crystal & system & functional & result \\
\hline
post-reaction complex for the gas-phase ligand metathesis Ni(CH2CHCH2)2 + SiCl(CH3)3 → Ni(CH2CHCH2)Cl + Si(CH2CHCH2)(CH3)3 & spin-zero state & ωB97X-D3(BJ) & r_Ni–C (bond cleaved in the reaction) 2.10 Å; Mayer bond order of the Ni–C bond broken in the reaction 0.93; r_Si–Cl (bond cleaved in the reaction) 4.17 Å; Mayer bond order of the Si–Cl bond broken in the reaction 0.00; r(Ni–Cl) for the bond made in the reaction 2.18 Å; Mayer bond index of the Ni-Cl bond that the reaction creates 0.80 \\
the reactant complex of the gas-phase ligand exchange Ni(EtCp)2 + Al(CH3)3 → Ni(EtCp)(CH3) + Al(EtCp)(CH3)2 & triplet & ωB97X-D3(BJ) & r_Ni–C (bond cleaved in the reaction) 2.18 Å; Mayer bond order of the Ni–C bond broken in the reaction 1.72; r_Al–C (bond cleaved in the reaction) 1.96 Å; Mayer bond order of the Al–C bond broken in the reaction 1.06; r(Ni–C) for the bond made in the reaction 5.06 Å; Mayer bond index of the Ni-C bond that the reaction creates 0.00 \\
product complex of the gas-phase protolysis Ni(CH2CHCH2)Cp + HN(CH3)2 → Ni(N(CH3)2)Cp + CH3CHCH2 & spin-zero state & ωB97X-D3(BJ) & r_Ni–C (bond cleaved in the reaction) 2.03 Å; Mayer bond order of the Ni–C bond broken in the reaction 1.17; r_H–N (bond cleaved in the reaction) 2.47 Å; Mayer bond order of the H–N bond broken in the reaction 0.00; r(Ni–N) for the bond made in the reaction 1.87 Å; Mayer bond index of the Ni-N bond that the reaction creates 0.79 \\
the transition state of the gas-phase ligand exchange Ni(CH2CHCH2)Cp + SiH(CH3)3 → NiHCp + Si(CH2CHCH2)(CH3)3 & triplet path & ωB97X-D3(BJ) & breaking Ni–C bond length 2.13 Å; Mayer bond order of the breaking Ni–C bond 1.01; breaking Si–H bond length 1.92 Å; Mayer bond order of the breaking Si–H bond 0.33; bond-forming Ni···H distance 1.57 Å; Ni–H Mayer bond order (forming bond) 0.61 \\